With PBEsol+D3, we obtain for the ordered In0.75Al0.25P(11-20) surface [#156] (slab thickness = 8.1 Å) an ionization energy of 5.38 eV.
With AM05, we obtain for the wurtzite BP(10-10) surface (slab thickness = 5.5 Å) an ionization energy of 5.26 eV.
With optB88-vdW, we obtain for a sheet of HfSn3Se8 [P-3m1] (3 layers) an ionization energy of 6.19 eV.
Calculations on the ordered Si0.5Sn0.5(010) surface [#8] (d_slab = 4.2 Å, hydrogen termination) with DFT (PBEsol) yield an ionization energy of 4.92 eV.